DFT-r2SCAN gives LaRu3Ga2 in P6/mmm a per-atom electron population of the occupied Ga(4s) states of 1.1, a barycentre of the filled part of the Ga 4s band referenced to the Fermi energy of -7.06 eV, a per-atom electron population of the occupied Ga(4p) states of 2.1 and a barycentre of the filled part of the Ga 4p band referenced to the Fermi energy of -3.27 eV.
DFT-r2SCAN predicts that TlS2AtO8 in C2/m has a per-atom electron population of the occupied Tl(6s) states of 2.0, a thallium 6s band centre (filled states only, valence band top at zero) of -1.80 eV, a per-atom electron population of the occupied Tl(6p) states of 0.4, a thallium 6p band centre (filled states only, valence band top at zero) of -3.76 eV, a per-atom electron population of the occupied S(3p) states of 1.2 and a sulfur 3p band centre (filled states only, valence band top at zero) of -6.28 eV.
DFT-r2SCAN predicts that AgAu5Si in P4/mmm has a per-atom electron population of the occupied Ag(4d) states of 9.9, a barycentre of the filled part of the Ag 4d band referenced to the Fermi energy of -4.64 eV, a per-atom electron population of the occupied Au(5d) states of 9.7, a barycentre of the filled part of the Au 5d band referenced to the Fermi energy of -4.69 eV, a per-atom electron population of the occupied Si(3p) states of 3.1 and a barycentre of the filled part of the Si 3p band referenced to the Fermi energy of -4.91 eV.
DFT-r2SCAN predicts that La6CoIr2 in P21/c has a per-atom electron population of the occupied Ir(5d) states of 8.0 and a barycentre of the filled part of the Ir 5d band referenced to the Fermi energy of -2.64 eV.
r2SCAN+U gives AgCuPuO5 in C2/c a per-atom electron population of the occupied Pu(5f) states of 4.8, a plutonium 5f band centre (filled states only, valence band top at zero) of -2.49 eV, a per-atom electron population of the occupied O(2p) states of 4.6 and an oxygen 2p band centre (filled states only, valence band top at zero) of -3.35 eV.
DFT-r2SCAN predicts that Rb7Au4Br in Cm has a per-atom electron population of the occupied Rb(4p) states of 6.0, a barycentre of the filled part of the Rb 4p band referenced to the Fermi energy of -13.26 eV, a per-atom electron population of the occupied Au(5d) states of 9.9, a barycentre of the filled part of the Au 5d band referenced to the Fermi energy of -4.18 eV, a per-atom electron population of the occupied Br(4p) states of 5.8 and a barycentre of the filled part of the Br 4p band referenced to the Fermi energy of -4.95 eV.
DFT-r2SCAN gives ScPtGaSi in Cmc21 a per-atom electron population of the occupied Ga(4p) states of 2.4, a barycentre of the filled part of the Ga 4p band referenced to the Fermi energy of -4.37 eV, a per-atom electron population of the occupied Si(3p) states of 2.9 and a barycentre of the filled part of the Si 3p band referenced to the Fermi energy of -4.66 eV.
DFT-r2SCAN predicts that TiS in Pnma has a per-atom electron population of the occupied Ti(3d) states of 3.0, a barycentre of the filled part of the Ti 3d band referenced to the Fermi energy of -2.49 eV, a per-atom electron population of the occupied S(3p) states of 4.6 and a barycentre of the filled part of the S 3p band referenced to the Fermi energy of -5.33 eV.
DFT-r2SCAN predicts that BaSr2Pt9 in R-3m has a per-atom electron population of the occupied Ba(5p) states of 6.0, a barycentre of the filled part of the Ba 5p band referenced to the Fermi energy of -12.84 eV, a per-atom electron population of the occupied Pt(5d) states of 9.1 and a barycentre of the filled part of the Pt 5d band referenced to the Fermi energy of -3.05 eV.
r2SCAN+rVV10 predicts that Cs2AgAcI6 in P-3m1 has a per-atom electron population of the occupied Cs(5p) states of 6.0, a cesium 5p band centre (filled states only, valence band top at zero) of -8.00 eV, a per-atom electron population of the occupied Ag(4d) states of 9.9, a silver 4d band centre (filled states only, valence band top at zero) of -2.79 eV, a per-atom electron population of the occupied Ac(6d) states of 1.9 and a per-atom electron population of the occupied Ac(5f) states of 0.5.
DFT-r2SCAN gives Au6AlGe in I4/mmm a per-atom electron population of the occupied Ge(4p) states of 2.7 and a barycentre of the filled part of the Ge 4p band referenced to the Fermi energy of -4.31 eV.
r2SCAN+rVV10 gives Ca2SnGeSe4 in P2/m a per-atom electron population of the occupied Sn(5s) states of 1.9, a tin 5s band centre (filled states only, valence band top at zero) of -5.49 eV, a per-atom electron population of the occupied Sn(5p) states of 1.7, a per-atom electron population of the occupied Ge(4s) states of 2.0, a germanium 4s band centre (filled states only, valence band top at zero) of -7.20 eV and a per-atom electron population of the occupied Ge(4p) states of 1.7.
DFT-r2SCAN predicts that RhCu8Zn6 in R-3 has a per-atom electron population of the occupied Rh(4d) states of 8.8, a barycentre of the filled part of the Rh 4d band referenced to the Fermi energy of -2.46 eV, a per-atom electron population of the occupied Cu(3d) states of 9.8, a barycentre of the filled part of the Cu 3d band referenced to the Fermi energy of -3.01 eV, a per-atom electron population of the occupied Zn(3d) states of 10 and a barycentre of the filled part of the Zn 3d band referenced to the Fermi energy of -7.48 eV.
DFT-r2SCAN predicts that AuBe5-type HfNi5 has a per-atom electron population of the occupied Hf(5d) states of 3.3, a barycentre of the filled part of the Hf 5d band referenced to the Fermi energy of -2.87 eV, a per-atom electron population of the occupied Ni(3d) states of 8.8 and a barycentre of the filled part of the Ni 3d band referenced to the Fermi energy of -2.05 eV.
r2SCAN+rVV10 gives C28H32NiP2S2 in P-1 a per-atom electron population of the occupied Ni(3d) states of 8.8, a nickel 3d band centre (filled states only, valence band top at zero) of -1.31 eV, a per-atom electron population of the occupied C(2p) states of 3.2, a per-atom electron population of the occupied P(3p) states of 2.9, a per-atom electron population of the occupied H(1s) states of 0.7 and a hydrogen 1s band centre (filled states only, valence band top at zero) of -6.40 eV.
DFT-r2SCAN gives NbV6Ru5 in Cmmm a per-atom electron population of the occupied Nb(4d) states of 4.5, a barycentre of the filled part of the Nb 4d band referenced to the Fermi energy of -2.54 eV, a per-atom electron population of the occupied V(3d) states of 3.8, a barycentre of the filled part of the V 3d band referenced to the Fermi energy of -2.59 eV, a per-atom electron population of the occupied Ru(4d) states of 7.3 and a barycentre of the filled part of the Ru 4d band referenced to the Fermi energy of -3.53 eV.
DFT-r2SCAN predicts that Rb2PbF4 in Pbam has a per-atom electron population of the occupied Rb(4p) states of 6.0, a rubidium 4p band centre (filled states only, valence band top at zero) of -8.73 eV, a per-atom electron population of the occupied Pb(6s) states of 1.9, a lead 6s band centre (filled states only, valence band top at zero) of -4.87 eV, a per-atom electron population of the occupied Pb(6p) states of 0.7 and a lead 6p band centre (filled states only, valence band top at zero) of -3.17 eV.
DFT-r2SCAN predicts that InAlTeO6 in P-31c has a per-atom electron population of the occupied Te(5s) states of 0.7, a tellurium 5s band centre (filled states only, valence band top at zero) of -9.11 eV, a per-atom electron population of the occupied Te(5p) states of 1.3, a tellurium 5p band centre (filled states only, valence band top at zero) of -5.10 eV, a per-atom electron population of the occupied O(2p) states of 5.0 and an oxygen 2p band centre (filled states only, valence band top at zero) of -2.35 eV.
r2SCAN+rVV10 predicts that C10H14Cl6Ga2S2 in C2/c has a per-atom electron population of the occupied S(3p) states of 4.0, a per-atom electron population of the occupied Cl(3p) states of 5.4 and a chlorine 3p band centre (filled states only, valence band top at zero) of -1.90 eV.
DFT-r2SCAN predicts that Ba2IrPtAl4 in Amm2 has a per-atom electron population of the occupied Ba(5p) states of 6.0, a barycentre of the filled part of the Ba 5p band referenced to the Fermi energy of -13.89 eV, a per-atom electron population of the occupied Ir(5d) states of 8.3, a barycentre of the filled part of the Ir 5d band referenced to the Fermi energy of -2.76 eV, a per-atom electron population of the occupied Pt(5d) states of 9.1 and a barycentre of the filled part of the Pt 5d band referenced to the Fermi energy of -3.90 eV.
r2SCAN+rVV10 gives LaAgSb in P63/mmc a per-atom electron population of the occupied La(5d) states of 2.2, a barycentre of the filled part of the La 5d band referenced to the Fermi energy of -2.67 eV, a per-atom electron population of the occupied La(4f) states of 0.2, a barycentre of the filled part of the La 4f band referenced to the Fermi energy of -2.31 eV, a per-atom electron population of the occupied Ag(4d) states of 9.7 and a barycentre of the filled part of the Ag 4d band referenced to the Fermi energy of -5.53 eV.
r2SCAN+rVV10 predicts that Ca2InCl5 in Cmcm has a per-atom electron population of the occupied In(5s) states of 1.9, an indium 5s band centre (filled states only, valence band top at zero) of -1.88 eV, a per-atom electron population of the occupied In(5p) states of 0.8, a per-atom electron population of the occupied Cl(3p) states of 5.7 and a chlorine 3p band centre (filled states only, valence band top at zero) of -2.62 eV.
DFT-r2SCAN predicts that CdReO4Cl in C2/m has a per-atom electron population of the occupied Cl(3p) states of 5.7 and a chlorine 3p band centre (filled states only, valence band top at zero) of -0.81 eV.
r2SCAN+rVV10 predicts that CsNpCuPo3 in Cmcm has a per-atom electron population of the occupied Cu(3d) states of 9.8, a barycentre of the filled part of the Cu 3d band referenced to the Fermi energy of -2.10 eV, a per-atom electron population of the occupied Po(6p) states of 4.5 and a barycentre of the filled part of the Po 6p band referenced to the Fermi energy of -1.96 eV.
r2SCAN+rVV10 predicts that Yb2GeSe4 in P21/m has a per-atom electron population of the occupied Yb(5d) states of 1.5, a per-atom electron population of the occupied Yb(4f) states of 13.6, a barycentre of the filled part of the Yb 4f band referenced to the Fermi energy of -0.17 eV, a per-atom electron population of the occupied Ge(4s) states of 1.3, a barycentre of the filled part of the Ge 4s band referenced to the Fermi energy of -10.56 eV and a per-atom electron population of the occupied Ge(4p) states of 2.2.
r2SCAN+rVV10 predicts that C8H12O2 in P-1 has a per-atom electron population of the occupied C(2p) states of 2.9, a carbon 2p band centre (filled states only, valence band top at zero) of -3.28 eV, a per-atom electron population of the occupied H(1s) states of 0.7, a hydrogen 1s band centre (filled states only, valence band top at zero) of -4.11 eV, a per-atom electron population of the occupied O(2p) states of 4.7 and an oxygen 2p band centre (filled states only, valence band top at zero) of -3.34 eV.
DFT-r2SCAN gives Sc6RuIn2 in P-62m a per-atom electron population of the occupied In(5p) states of 2.8 and a barycentre of the filled part of the In 5p band referenced to the Fermi energy of -1.84 eV.
r2SCAN+U gives AgNiF5 in C2/c a per-atom electron population of the occupied Ag(4d) states of 9.0, a silver 4d band centre (filled states only, valence band top at zero) of -3.60 eV, a per-atom electron population of the occupied Ni(3d) states of 8.1, a nickel 3d band centre (filled states only, valence band top at zero) of -2.00 eV, a per-atom electron population of the occupied F(2p) states of 5.6 and a fluorine 2p band centre (filled states only, valence band top at zero) of -3.11 eV.
DFT-r2SCAN predicts that Y3Ga4Si2 in C2/m has a per-atom electron population of the occupied Si(3p) states of 2.9 and a barycentre of the filled part of the Si 3p band referenced to the Fermi energy of -3.75 eV.
DFT-r2SCAN predicts that α-Cu2P2O7 has a per-atom electron population of the occupied Cu(3d) states of 9.2, a copper 3d band centre (filled states only, valence band top at zero) of -1.80 eV, a per-atom electron population of the occupied P(3p) states of 1.1, a phosphorus 3p band centre (filled states only, valence band top at zero) of -6.30 eV, a per-atom electron population of the occupied O(2p) states of 5.1 and an oxygen 2p band centre (filled states only, valence band top at zero) of -3.92 eV.
r2SCAN+rVV10 gives RbMgSbS3 in P21/m a per-atom electron population of the occupied Rb(4p) states of 6.0, a rubidium 4p band centre (filled states only, valence band top at zero) of -10.26 eV, a per-atom electron population of the occupied Sb(5s) states of 1.9, an antimony 5s band centre (filled states only, valence band top at zero) of -7.69 eV, a per-atom electron population of the occupied Sb(5p) states of 2.3 and a per-atom electron population of the occupied S(3p) states of 5.0.
DFT-r2SCAN predicts that Y2Ti4Al3N3 in C2/c has a per-atom electron population of the occupied N(2p) states of 4.1 and a barycentre of the filled part of the N 2p band referenced to the Fermi energy of -5.01 eV.